[PBE] ordered Hf0.5Ti0.5S2 (Cmmm), (001)-plane biaxial strain: +4.5%, cell clamped out of plane: energy difference ΔE with respect to the unstrained lattice = 41.01 meV atom⁻¹, mean in-plane stress (negative in compression) = 6.168 GPa
[LDA] GaIn2As3 (P63mc), -0.5% (0001) biaxial strain: energy difference ΔE with respect to the unstrained lattice = 0.541 meV atom⁻¹, mean in-plane stress (negative in compression) = -0.676 GPa
[PET-MAD-S 1.6+D3(BJ) (machine-learned potential)] lead zirconate titanate 50/50 (P4mm), -1.2% (110) biaxial strain: energy difference ΔE with respect to the unstrained lattice = 2.477 meV atom⁻¹, mean in-plane stress (negative in compression) = -2.606 GPa
[PET-OMat-S (machine-learned potential)] CuNa2F4 (P21/c), (100)-plane biaxial strain: +1.5%, cell clamped out of plane: energy difference ΔE with respect to the unstrained lattice = 1.845 meV atom⁻¹, mean in-plane stress (negative in compression) = 1.489 GPa
[vdW-DF-cx] Zn5MgSe3Te3 (P3m1), [11-20], [0001] shear strain component = +1.12%: energy difference ΔE with respect to the unstrained lattice = 0.147 meV atom⁻¹, σ_shear = 0.152 GPa
[MS2] SnGeTi2O8 (Pmmm), -0.8% uniaxial deformation along [001] (remark: doubtful: it includes the strain energy of another functional's geometry): energy difference ΔE with respect to the unstrained lattice = 1.388 meV atom⁻¹
[PBEsol] Ta2CS (Amm2), +0.8% (001) biaxial strain: energy difference ΔE with respect to the unstrained lattice = 1.106 meV atom⁻¹, mean in-plane stress (negative in compression) = 1.605 GPa
[PET-MAD-S 1.6 (machine-learned potential)] ordered Ga0.5Al0.5N (R-3m), (0001)-plane biaxial strain: +2%, cell clamped out of plane: energy difference ΔE with respect to the unstrained lattice = 14.74 meV atom⁻¹, mean in-plane stress (negative in compression) = 12.95 GPa
[SevenNet-l3i5 (machine-learned potential)] Pb4SnS3Te2 (I4mm), -1.5% biaxial strain in the (001) plane: energy difference ΔE with respect to the unstrained lattice = 4.593 meV atom⁻¹, mean in-plane stress (negative in compression) = -1.638 GPa
[MACE-MPA-0 (machine-learned potential)] YMn2Ge2C (P4/mmm), +1.5% shear strain between [100] and [001]: energy difference ΔE with respect to the unstrained lattice = 0.651 meV atom⁻¹, σ_shear = 0.976 GPa
[MACE-MPA-0 (machine-learned potential)] CrWO6 (P4/mmm), (001)-plane biaxial strain: -3%, cell clamped out of plane: energy difference ΔE with respect to the unstrained lattice = 31.60 meV atom⁻¹, mean in-plane stress (negative in compression) = -14.45 GPa
[PET-OMat-S+D3(BJ) (machine-learned potential)] PtSnS4, 2D form, +1% equibiaxial in-plane strain: energy difference ΔE with respect to the unstrained lattice = 2.277 meV atom⁻¹, mean in-plane 2D stress (positive = tensile) = 0.960 N/m
[PET-MAD-S 1.6 (machine-learned potential)] TaSi7C8 (R3m), +1.6% uniaxial deformation along [0001]: energy difference ΔE with respect to the unstrained lattice = 3.861 meV atom⁻¹, uniaxial normal stress (compression negative) = 7.221 GPa
[PET-OMAD-S (machine-learned potential)] Ga2AlAs2Sb (Imm2), -2.25% uniaxial strain along [100]: energy difference ΔE with respect to the unstrained lattice = 3.530 meV atom⁻¹, uniaxial normal stress (compression negative) = -2.059 GPa
[SevenNet-0 (machine-learned potential)] Cd2SeSO8 (Pm), +2% biaxial strain in the (001) plane: energy difference ΔE with respect to the unstrained lattice = 3.120 meV atom⁻¹, mean in-plane stress (negative in compression) = 1.800 GPa
[MACE-MPA-0 (machine-learned potential)] Ti4C3N (R-3m), (0001)-plane biaxial strain: +1.5%, cell clamped out of plane: energy difference ΔE with respect to the unstrained lattice = 9.191 meV atom⁻¹, mean in-plane stress (negative in compression) = 9.459 GPa